| Compound | Space group | Case | Theory | Density of states within about 0.4 eV of the Fermi level [states/eV per atom] | Spin polarisation near the Fermi level [%] | Net spin moment of the cell [μB] | Largest spin moment on one atom [μB] |
|---|---|---|---|---|---|---|---|
| hexagonal CaCo6Sb4 | P-6m2 | neutral cobalt monovacancy (V_Co) (11-fold site), 33-atom simulation cell | DFT-PBEsol | 0.796 | -5.44 | 2.126 | 0.326 |